First-principles data

We ran HSE06 on the cesium tantalum sulfide CsTaS4 [Cm] and found that its computed smallest direct band-gap energy Eg,dir is 2.12 eV, its mass density is 3.02 g cm⁻³ and its energy above the convex hull of competing phases is 39 meV/atom.

We ran r2SCAN on CoAlB3O7(OH) [Cmce] and found that its K0 is 257 GPa.

When Si2Te3 [P6122] (scheme: MBD, parts: chains) is calculated with the tool for HSE06 with many-body dispersion, the interchain Eb (HSE06, no vdW) is -14 meV/Å.

When the lead titanium oxide Pb2TiO6 [C2/c] is calculated with r²SCAN+rVV10, the net spin moment is 0.0 μB per atom.

We ran r²SCAN+rVV10 on SmTaON2 [Pnma] and found that its mean atomic volume is 13 Å³ per atom.

When SrCoSc2S6 [C2/m] is calculated with r2SCAN, the computed smallest direct band-gap energy Eg,dir is 0.49 eV.

We ran r²SCAN+rVV10 on Cr2Si [Pnma] and found that its mean atomic volume is 13 Å³ per atom.

When intermetallic Fe5Al4 [I4/mmm] is calculated with r2SCAN, the computed bandgap energy is 0.0 eV.

We ran r2SCAN on Fe4CoB2P [I4/mcm] and found that its ΔEf is -0.3 eV per atom.

We ran r²SCAN+U+rVV10 on the copper iron rhodium oxide CuFeRh2O5 [P-6m2] and found that its energy lowering from the most stable collinear to a spiral spin structure is 18.6 meV per magnetic atom, its spin-spiral twist rate q is 773 ° per nm, its spin-spiral period is 5 Å and its deviation from collinearity of the nearest mutually rotated spins in the spin spiral is 60 °.

When ordered GaTe0.5Se0.5 [Cm] is calculated with G0W0 from r²SCAN (with r²SCAN's spin-orbit coupling added), the computed G0W0+SOC direct band gap is 1.52 eV and the smallest vertical gap minus band gap by single-shot GW including spin-orbit effects is 0.00 eV.

We ran r2SCAN on intermetallic W3Ru3Cd [Cm] and found that its ΔEf is 0.0 eV per atom.

We ran r2SCAN on Sr3Y2Si3 [Pc] (remark: the magnetic order is undecided) and found that its maximum on-site magnetic moment is 0.17 μ_B, its spontaneous magnetization is 0.02 T, its abs((N_↑ − N_↓)/(N_↑ + N_↓)) at EF is 52 % and its energy change from FM to the most stable non-FM ordering is 0.0 meV per magnetic atom.

When a (031) slab of lanthanum iron oxide La2Fe3O7 [P21] is calculated with r2SCAN (remark: may be polar), the surface formation energy is 1.0 J m-2.

We ran r²SCAN+rVV10 on SbAs [C2/m] and found that its ΔEf is 0.0 eV per atom.

We ran r²SCAN+U on the zinc iron oxide ZnFeO2 [Fdd2] and found that its ΔEf is -1.5 eV per atom.